First-principles data

ordered Mg0.5Zn0.5Cu2 [No. 216]; HSE06; formation energy -0.1 eV per atom
Fe7Pd2 [No. 162], fixed Co2Fe7 cell; PBEsol; net magnetic moment 0.1 μB per atom
wurtzite GaN [P63mc], -1.2% uniaxial strain along [1-100]; PBEsol; theoretical band gap 1.9 eV [lab value: unstrained GaN (hexagonal, P63mc): band gap = 3.4 eV]
AgAl3As2Te2 [No. 115]; PBEsol+D3(BJ); elastic constant C33 90.65 GPa; elastic constant C44 26.22 GPa; Poisson's ratio (Hill average) 0.340; longitudinal speed of sound in a polycrystal 4.461 km/s; transverse speed of sound in a polycrystal 2.195 km/s; elastic Debye temperature 249.4 K
NOP [No. 9], +3% equibiaxial strain in (001); LDA; energy relative to the unstrained cell 4.501 meV/atom; mean in-plane stress, positive in tension 2.023 GPa
Sr2TeI2 [P-3m1], +2% biaxial strain in the (0001) plane; HSE06+D3 (remark: without LO-TO splitting); highest zone-center phonon frequency 145 cm⁻¹
ordered Sc0.75In0.25N [No. 139], pressure: 4.5 GPa; GW (G0W0 from PBE); theoretical smallest direct gap 1.717 eV
CaGe2NiRu [No. 119]; PBEsol; density of states within about 0.2 eV of the Fermi level 0.380 states/eV per atom; shear modulus (Hill average) 61.60 GPa; Young's modulus (Hill average) 155.9 GPa; elastic constant C11 187.3 GPa; elastic constant C12 81.58 GPa; elastic constant C13 73.60 GPa
NbMo2Si6 [C222], -2% biaxial strain in the (001) plane; rMS-RPBEl; density of states within about 0.2 eV of the Fermi level 0.291 states/eV per atom
Ag2AsNaSe4 [No. 82]; HSE06; theoretical band gap 1.3 eV
GeO4Zr [No. 119]; HSE06; theoretical smallest direct gap 5.238 eV
CdLaLiSc [No. 216]; PBEsol; formation energy -0.1 eV per atom